First-principles data

Compound & Symmetry & Case & Functional & Remark & Lattice thermal conductivity κ_L at 200 K [W/(m·K)] & Lattice thermal conductivity κ_L at 400 K [W/(m·K)] & Lattice thermal conductivity κ_L at 600 K [W/(m·K)] \\
\hline
diamond (C) & - & point defect Zn(i), defect charge +2, concentration 1e20 cm⁻³, carrier-phonon scattering not included & r2SCAN + T-matrix and Boltzmann transport & this method missed its lab check on dopants that give free carriers; may not be converged in the phonon mesh & 383 & 295 & 288 \\
B1 MgO & - & point defect Sc(Mg), defect charge +1, concentration 1e20 cm⁻³, carrier-phonon scattering not included & r2SCAN + T-matrix and Boltzmann transport & this method missed its lab check on dopants that give free carriers; the defect's scattering is probably a little low & 76.3 & 35.6 & 22.7 \\
3C-SiC & F-43m & Te on C's site, charge +2, no free-carrier scattering, 1e20 defects/cm³ & HSE06 (partly with r2SCAN force constants) + T-matrix and Boltzmann transport & the same calculation in r2SCAN missed its lab check on dopants that give free carriers; the defect's scattering is probably a little low; may not be converged in the phonon mesh & 225 & 150 & 113 \\
rhombohedral GaInO4Zn & R3m, No. 160 & point defect Hf(Zn), ordered cell, q = +2, no phonon-electron scattering, n_def = 1e20 cm⁻³, isotropic average & HSE06 (partly with r2SCAN force constants) + T-matrix and Boltzmann transport & the same calculation in r2SCAN missed its lab check on dopants that give free carriers; the defect's scattering is probably a little low; the real, disordered material conducts heat much less well & 31.3 & 14.7 & 9.72 \\
wurtzite AlN & P6_3mc, No. 186 & point defect Ni(i), neutral defects, 1 × 10²⁰ cm⁻³, directionally averaged & HSE06 (partly with r2SCAN force constants) + T-matrix and Boltzmann transport & the same calculation in r2SCAN missed its lab check & 224 & 119 & 83.4 \\
alpha-Al2O3 & R-3c & vacancy on O's site, charge +2, no free-carrier scattering, 1e20 defects/cm³, averaged over directions & HSE06 (partly with r2SCAN force constants) + T-matrix and Boltzmann transport & the same calculation in r2SCAN missed its lab check on dopants that give free carriers; the defect's scattering is probably a little low; a lower structure may have been missed; this charge state may not be the stable one & 53.3 & 22.5 & 15.0 \\
cubic BN & - & point defect P(B), defect charge +2, concentration 1e20 cm⁻³, carrier-phonon scattering not included & PBEsol (partly with r2SCAN force constants) + T-matrix and Boltzmann transport & the same calculation in r2SCAN missed its lab check on dopants that give free carriers; the defect's scattering is probably a little low & 1020 & 398 & 304 \\
β-Ga2O3 & - & point defect Nb(Ga), octahedrally coordinated Ga site, q = +2, defect density 1e20 cm⁻³, without phonon-carrier scattering, orientation-averaged & r2SCAN + T-matrix and Boltzmann transport & this method missed its lab check on dopants that give free carriers; the defect's scattering is probably a little low & 23.1 & 11.5 & 7.76 \\
zinc-blende GeSi & F-43m & Ca on Si's site, ordered model, charge -2, Ca relaxed off the site, no free-carrier scattering, 1e20 defects/cm³ & PBEsol (partly with r2SCAN force constants) + T-matrix and Boltzmann transport & the same calculation in r2SCAN missed its lab check on dopants that give free carriers; from a small supercell, whose images affect the defect strongly; the real, disordered material conducts heat much less well; rough, as an atom is too loosely held to be harmonic & 40.2 & 24.0 & 18.3 \\
bixbyite In2O3 & - & V_In, In site with S6 symmetry, charge state -3, free-carrier scattering neglected, defect concentration 1 × 10²⁰ cm⁻³ & PBEsol (partly with r2SCAN force constants) + T-matrix and Boltzmann transport & the same calculation in r2SCAN missed its lab check on dopants that give free carriers; the defect's scattering is probably a little low; a lower structure may have been missed; this charge state may not be the stable one & 12.5 & 6.93 & 5.04 \\
beta-N4Si3 & P6_3/m, No. 176 & point defect Al(Si), charge state -1, free-carrier scattering neglected, defect concentration 1 × 10²⁰ cm⁻³, directionally averaged & PBEsol (partly with r2SCAN force constants) + T-matrix and Boltzmann transport & the same calculation in r2SCAN missed its lab check on dopants that give free carriers; the defect's scattering is probably a little low; this method makes the pure crystal's conductivity far too high & 211 & 93.2 & 59.0 \\
rutile SnO2 & P42/mnm & vacancy on Sn's site, charge -4, no free-carrier scattering, 1e20 defects/cm³, averaged over directions & r2SCAN + T-matrix and Boltzmann transport & this method missed its lab check on dopants that give free carriers; the defect's scattering is probably a little low; the change in the bonds probably reaches beyond the atoms calculated; a lower structure may have been missed; this charge state may not be the stable one & 32.6 & 19.6 & 14.3 \\
wurtzite OZn & - & point defect Ti(Zn), charge state +2, free-carrier scattering neglected, defect concentration 1 × 10²⁰ cm⁻³, directionally averaged & HSE06 (partly with r2SCAN force constants) + T-matrix and Boltzmann transport & the same calculation in r2SCAN missed its lab check on dopants that give free carriers; the defect's scattering is probably a little low & 64.5 & 30.1 & 19.1 \\
cubic AsIn & F-43m, No. 216 & point defect Se(As), defect charge +1, concentration 1e20 cm⁻³, carrier-phonon scattering not included & r2SCAN + T-matrix and Boltzmann transport & this method missed its lab check on dopants that give free carriers; the defect's scattering is probably a little low; the host's gap nearly or wholly closes in this functional & 32.6 & 15.1 & 9.28 \\